{"formula": "cubic La2O3", "sg": "Ia-3", "case": "interstitial Ta, with the pure elements as reservoirs", "xc": "HSE06", "remark": "a lower state may be missing; an unsure finite-size correction; a hybrid suits this metal reservoir poorly; not checked against measurements", "formation energy with Fermi level in mid gap [eV]": -0.81, "most stable charge with Fermi level in mid gap [e]": 5, "formation energy with Fermi level at valence band top (charge +5) [eV]": -13.17}
{"formula": "cubic ZnS", "case": "tantalum on the zinc site, using elemental reference phases for the atomic chemical potentials", "xc": "r2SCAN with HSE06 band edges", "remark": "not checked against measurements", "formation energy with Fermi level in mid gap [eV]": 2.04, "most stable charge with Fermi level in mid gap [e]": 1}
{"formula": "rutile MgF2", "sg": "P42/mnm", "case": "Mn on Mg's site, with the pure elements as reservoirs", "xc": "rev-vdW-DF2 with HSE06 band edges", "remark": "not checked against measurements", "formation energy with Fermi level in mid gap [eV]": 3.85, "most stable charge with Fermi level in mid gap [e]": 0.00}
{"formula": "cubic ordered Mg0.25Zn0.75Se", "sg": "P-43m", "case": "fluorine interstitial, chemically ordered alloy, elemental reservoirs (Δμi = 0 for all species)", "xc": "rev-vdW-DF2 with HSE06 band edges", "remark": "a lower state may be missing; not checked against measurements", "formation energy with Fermi level in mid gap [eV]": -2.44, "most stable charge with Fermi level in mid gap [e]": -1}
{"formula": "cubic ZnTe", "case": "platinum interstitial, using elemental reference phases for the atomic chemical potentials", "xc": "r2SCAN+rVV10 with HSE06 band edges", "remark": "a lower state may be missing; not checked against measurements", "formation energy with Fermi level in mid gap [eV]": 1.49, "most stable charge with Fermi level in mid gap [e]": 0.00}
{"formula": "cubic ordered ZnSe0.25S0.75", "sg": "P-43m", "case": "ruthenium on the zinc site, chemically ordered alloy, elemental reservoirs (Δμi = 0 for all species)", "xc": "rev-vdW-DF2 with HSE06 band edges", "remark": "not checked against measurements", "formation energy with Fermi level in mid gap [eV]": 3.62, "most stable charge with Fermi level in mid gap [e]": 0.00}
{"formula": "tetragonal BaTiO3", "sg": "P4mm", "case": "vanadium on the barium site, using elemental reference phases for the atomic chemical potentials", "xc": "rev-vdW-DF2 with HSE06 band edges", "remark": "the perfect host is probably unstable at 0 K; not checked against measurements", "formation energy with Fermi level in mid gap [eV]": 1.88, "most stable charge with Fermi level in mid gap [e]": 3}
{"formula": "c-BP", "case": "rhodium on the boron site, using elemental reference phases for the atomic chemical potentials", "xc": "HSE06", "remark": "not converged with the cell's size; a hybrid suits this metal reservoir poorly; not checked against measurements", "formation energy with Fermi level in mid gap [eV]": 2.68, "most stable charge with Fermi level in mid gap [e]": 0.00, "formation energy with Fermi level at valence band top (charge +2) [eV]": 1.64, "formation energy with Fermi level at valence band top (charge +1) [eV]": 1.87, "formation energy with Fermi level at valence band top (charge 0) [eV]": 2.68, "formation energy with Fermi level at valence band top (charge -1) [eV]": 4.46}
{"formula": "zircon (ZrSiO4)", "case": "niobium on the zirconium site, using elemental reference phases for the atomic chemical potentials", "xc": "rev-vdW-DF2 with HSE06 band edges", "remark": "not checked against measurements", "formation energy with Fermi level in mid gap [eV]": 2.85, "most stable charge with Fermi level in mid gap [e]": 1}
{"formula": "cubic ordered In0.25Al0.75As", "sg": "P-43m", "case": "palladium on the aluminum site, chemically ordered alloy, elemental reservoirs (Δμi = 0 for all species)", "xc": "rev-vdW-DF2 with HSE06 band edges", "remark": "not checked against measurements", "formation energy with Fermi level in mid gap [eV]": 2.25, "most stable charge with Fermi level in mid gap [e]": -1}
{"formula": "tetragonal ordered In0.5Al0.5P", "sg": "P-4m2", "case": "zirconium on the aluminum site, using elemental reference phases for the atomic chemical potentials", "xc": "r2SCAN with HSE06 band edges", "remark": "not checked against measurements", "formation energy with Fermi level in mid gap [eV]": 0.44, "most stable charge with Fermi level in mid gap [e]": 1}
{"formula": "cubic ordered In0.75Al0.25As", "sg": "P-43m", "case": "silver on the aluminum site, chemically ordered alloy, elemental reservoirs (Δμi = 0 for all species)", "xc": "r2SCAN+rVV10 with HSE06 band edges", "remark": "not checked against measurements", "formation energy with Fermi level in mid gap [eV]": 2.92, "most stable charge with Fermi level in mid gap [e]": -1}
{"formula": "rhombohedral LaAlO3", "sg": "R-3c", "case": "erbium on the aluminum site, using elemental reference phases for the atomic chemical potentials", "xc": "rev-vdW-DF2 with HSE06 band edges", "remark": "the guest's 4f shell is frozen; not checked against measurements", "formation energy with Fermi level in mid gap [eV]": 1.94, "most stable charge with Fermi level in mid gap [e]": 0.00}
{"formula": "monoclinic YAl3N4", "sg": "Cm", "case": "potassium interstitial, chemically ordered alloy, elemental reservoirs (Δμi = 0 for all species)", "xc": "r2SCAN with HSE06 band edges", "remark": "a lower state may be missing; not converged with the cell's size; not checked against measurements", "formation energy with Fermi level in mid gap [eV]": 2.98, "most stable charge with Fermi level in mid gap [e]": 1}
{"formula": "HfZrO4", "sg": "P-1", "case": "Rh on Zr's site, an ordered alloy, with the pure elements as reservoirs", "xc": "rev-vdW-DF2 with HSE06 band edges", "remark": "not checked against measurements", "formation energy with Fermi level in mid gap [eV]": 9.20, "most stable charge with Fermi level in mid gap [e]": -1}
{"formula": "MgAl2O4 spinel", "sg": "Fd-3m", "case": "vanadium on the magnesium site, using elemental reference phases for the atomic chemical potentials", "xc": "r2SCAN with HSE06 band edges", "remark": "not checked against measurements", "formation energy with Fermi level in mid gap [eV]": 1.49, "most stable charge with Fermi level in mid gap [e]": 1}
{"formula": "orthorhombic ordered Mg0.5Zn0.5O", "sg": "Pmc21", "case": "phosphorus on the zinc site, chemically ordered alloy, elemental reservoirs (Δμi = 0 for all species)", "xc": "HSE06", "remark": "not checked against measurements", "formation energy with Fermi level in mid gap [eV]": -1.37, "most stable charge with Fermi level in mid gap [e]": 3, "formation energy with Fermi level at valence band top (charge +3) [eV]": -7.17}
{"formula": "3R-MoS2", "sg": "R3m", "case": "palladium on the molybdenum site, using elemental reference phases for the atomic chemical potentials", "xc": "HSE06", "remark": "a lower state may be missing; a hybrid suits this metal reservoir poorly; not checked against measurements", "formation energy with Fermi level in mid gap [eV]": 5.08, "most stable charge with Fermi level in mid gap [e]": -1, "formation energy with Fermi level at valence band top (charge -1) [eV]": 5.73, "formation energy with Fermi level at valence band top (charge -2) [eV]": 6.88}
{"formula": "zinc-blende CdS", "sg": "F-43m", "case": "Bi on S's site, with the pure elements as reservoirs", "xc": "rev-vdW-DF2 with HSE06 band edges", "remark": "not checked against measurements", "formation energy with Fermi level in mid gap [eV]": 3.11, "most stable charge with Fermi level in mid gap [e]": 0.00}
{"formula": "tetragonal ordered Ga0.5Al0.5Sb", "sg": "P-4m2", "case": "iodine on the antimony site, chemically ordered alloy, elemental reservoirs (Δμi = 0 for all species)", "xc": "rev-vdW-DF2 with HSE06 band edges", "remark": "not checked against measurements", "formation energy with Fermi level in mid gap [eV]": 1.10, "most stable charge with Fermi level in mid gap [e]": 2}
{"formula": "triclinic ordered GeSe0.75S0.25", "sg": "P-1", "case": "calcium on the germanium site, ordered alloy, site 2i, nearest neighbors S ×1 and Se ×2, mean distance 2.53 Å, μ set to pure-element values", "xc": "HSE06", "remark": "not checked against measurements", "formation energy with Fermi level in mid gap [eV]": -3.42, "most stable charge with Fermi level in mid gap [e]": 0.00, "formation energy with Fermi level at valence band top (charge 0) [eV]": -3.42}
{"formula": "luzonite Ga0.75Al0.25As", "sg": "P-43m", "case": "strontium on the gallium site, chemically ordered alloy, elemental reservoirs (Δμi = 0 for all species)", "xc": "HSE06", "remark": "a lower state may be missing; not checked against measurements", "formation energy with Fermi level in mid gap [eV]": 1.15, "most stable charge with Fermi level in mid gap [e]": -1, "formation energy with Fermi level at valence band top (charge 0) [eV]": 1.54, "formation energy with Fermi level at valence band top (charge -1) [eV]": 1.98}
{"formula": "rock-salt PbSe", "sg": "Fm-3m", "case": "fluorine on the selenium site, using elemental reference phases for the atomic chemical potentials", "xc": "rev-vdW-DF2 with HSE06 band edges", "remark": "not checked against measurements", "formation energy with Fermi level in mid gap [eV]": -1.87, "most stable charge with Fermi level in mid gap [e]": 1}
{"formula": "Aurivillius-phase SrBi2Ta2O9", "sg": "Cmc21", "case": "Fe on Ta's site, with the pure elements as reservoirs", "xc": "rev-vdW-DF2 with HSE06 band edges", "remark": "not checked against measurements", "formation energy with Fermi level in mid gap [eV]": 7.28, "most stable charge with Fermi level in mid gap [e]": -1}